{"formula": "K3CdB5O10", "sg": "P21/c", "xc": "PBE", "remark": "it relaxed far from the starting structure", "formation energy from the elements [eV per atom]": -2.2}